DFT results

r2SCAN+rVV10 run on ZrSe5 (space group Cmcm) finished: 4d-projected local density of states at the Fermi level per eV per zirconium atom = 0.003, 4p-projected local density of states at the Fermi level per eV per selenium atom = 0.009